Task: estimate the r2SCAN result for KSbF4 (C2, No. 5) (remark: doubtful: two programs disagree under PBEsol).
Answer: a-axis lattice constant 7.645 Å, c 6.334 Å and angle β between the conventional lattice vectors a and c 107.0 degrees

Task: estimate the PBEsol result for Zn2CoY3 (P4/mmm, No. 123) (at p = 2 GPa).
Answer: a-axis lattice constant 3.392 Å, c 10.40 Å, volumetric mass density 6.335 g/cm^3, average distance from each atom to its closest neighbor 2.929 Å, d_min(Co–first shell) 2.873 Å and maximum first-shell bond length around cobalt 2.873 Å

Task: estimate the PBEsol result for Ga2Al4N3As3 (P3m1) (+0.8% uniaxial strain along [1-100]).
Answer: a-axis lattice constant 3.563 Å, c 17.82 Å, volumetric mass density 4.383 g/cm^3, average distance from each atom to its closest neighbor 2.081 Å, d_min(As–first shell) 2.327 Å and maximum first-shell bond length around arsenic 2.467 Å

Q: What does r2SCAN give for Ti6ZnSn (P4/mmm) (+0.75% biaxial strain in the (001) plane)?
A: The a-axis lattice constant is 5.823 Å, the c is 4.031 Å, the volumetric mass density is 5.727 g/cm^3, the average distance from each atom to its closest neighbor is 2.853 Å, the d_min(Ti–first shell) is 2.827 Å and the maximum first-shell bond length around titanium is 2.995 Å.

Q: What does PBEsol give for BiIn2Au3Co2 (Pmm2, No. 25) (at p = 12 GPa)?
A: The a-axis lattice constant is 4.258 Å, the lattice parameter b is 6.107 Å, the c is 5.035 Å, the volumetric mass density is 14.55 g/cm^3, the average distance from each atom to its closest neighbor is 2.695 Å and the d_min(Au–first shell) is 2.715 Å.

Task: estimate the r²SCAN+rVV10 result for Ga2Bi2Se5 (P-3m1).
Answer: a-axis lattice constant 4.048 Å, c 15.95 Å, volumetric mass density 6.986 g/cm^3 and average distance from each atom to its closest neighbor 2.792 Å

Task: estimate the r²SCAN+rVV10 result for SrGe2P2 (R-3m, No. 166) (under uniaxial strain of -0.75% in the [0001] direction).
Answer: a-axis lattice constant 3.882 Å, c 24.96 Å, volumetric mass density 4.508 g/cm^3, average distance from each atom to its closest neighbor 2.617 Å, d_min(Ge–first shell) 2.515 Å and maximum first-shell bond length around germanium 2.515 Å

Task: estimate the HSE06 result for Be2Zn3S5 (R3m) (+2.4% uniaxial strain along [0001]).
Answer: a-axis lattice constant 3.652 Å, c 46.40 Å, volumetric mass density 3.481 g/cm^3, average distance from each atom to its closest neighbor 2.222 Å, d_min(Be–first shell) 2.110 Å and maximum first-shell bond length around beryllium 2.213 Å

Task: estimate the r2SCAN result for In2AlPdRh2Zr3 (Amm2, No. 38) (+1% (001) biaxial strain).
Answer: a-axis lattice constant 3.468 Å, lattice parameter b 13.20 Å, c 7.352 Å, volumetric mass density 8.310 g/cm^3, average distance from each atom to its closest neighbor 2.674 Å and d_min(Al–first shell) 2.509 Å

Q: What does HSE06 give for YbCs2BrCl3 (C2/m, No. 12)?
A: The a-axis lattice constant is 7.798 Å, the lattice parameter b is 17.36 Å, the c is 5.375 Å, the volumetric mass density is 3.940 g/cm^3 and the average distance from each atom to its closest neighbor is 2.928 Å.

Q: What does r2SCAN give for TaP (I41md) (-2% uniaxial strain along [001])?
A: The a-axis lattice constant is 3.338 Å, the c is 11.19 Å, the volumetric mass density is 11.29 g/cm^3, the average distance from each atom to its closest neighbor is 2.512 Å, the d_min(Ta–first shell) is 2.512 Å and the maximum first-shell bond length around tantalum is 2.533 Å.
When unstrained TaP (I41md) is measured, the density is 11.143 g/cm³ (X-ray). When unstrained TaP (NbAs type, I41md) is measured, a = 3.319, c = 11.341 Å.

Task: estimate the r2SCAN result for ordered Zr0.5Ti1.5B (P-1, No. 2) (+1.5% (100) biaxial strain).
Answer: a-axis lattice constant 5.515 Å, lattice parameter b 5.610 Å, c 6.319 Å, volumetric mass density 4.960 g/cm^3, average distance from each atom to its closest neighbor 2.196 Å and d_min(Zr–first shell) 2.494 Å